amorphous SiO2 with 4.1 Si-CH3 per nm², C atom (in C4H8O; bonded to 2 H and 2 C; one of 2 alike) of reacted butanal (turned into C5H11O (with CH3 from the slab, on Si)), coverage 0.69 per nm² by r2SCAN+rVV10 (remark: one small patch, and a learned potential made the glass; other products may be lower) -> d_C-H 1.10 Å, d_C-C 1.52 Å, vertical distance above the highest heavy atom of the adsorbate-free surface 0.2 Å